{"formula": "NbSeS", "sg": "No. 160", "xc": "HSE06 hybrid DFT", "computed band gap [eV]": 0.61}
{"formula": "K₃H₂I₃", "sg": "No. 12", "xc": "r2SCAN + spin-orbit coupling", "valence-band spin splitting Δ_v [meV]": 0.00, "valence-band spin-splitting strength α_v [eV Å]": 0.00, "spin-splitting energy ΔE (CB) [meV]": 0.00, "coefficient α of the linear-in-k spin splitting in the conduction band [eV Å]": 0.00}
{"formula": "Ta8NbMo2", "sg": "C2/m", "xc": "r2SCAN meta-GGA", "per-atom electron population of the occupied Ta(5d) states": 4.0, "mean energy of the filled tantalum 5d states measured from the Fermi level [eV]": -1.85, "per-atom electron population of the occupied Nb(4d) states": 4.4, "mean energy of the filled niobium 4d states measured from the Fermi level [eV]": -1.70, "per-atom electron population of the occupied Mo(4d) states": 5.4, "mean energy of the filled molybdenum 4d states measured from the Fermi level [eV]": -1.95}
{"formula": "Fr₂KGdI₆", "sg": "No. 225", "xc": "r2SCAN+rVV10", "saturation magnetization [T]": 0.16}
{"formula": "BaSrCd₂F₈", "sg": "No. 82", "xc": "r2SCAN meta-GGA", "energy above hull (E_hull) [meV atom⁻¹]": 49, "atomization energy per atom [eV/atom]": 4.39, "volumetric mass density [g/cc]": 5.28}
{"formula": "YbAuAl", "sg": "No. 62", "xc": "r2SCAN meta-GGA", "position of the reflectivity dip [nm]": 510, "reflectance at the dip minimum [%]": 50}
{"formula": "Ta₅W₆Mo", "sg": "No. 71", "xc": "r2SCAN meta-GGA", "nearest-neighbour W–Mo distance [Å]": 2.76, "nearest-neighbour Ta–W distance [Å]": 2.77}
{"formula": "AgZn(SO4)2", "sg": "C2/m", "xc": "r2SCAN meta-GGA", "magnetic moment [Bohr magnetons per atom]": 0.00}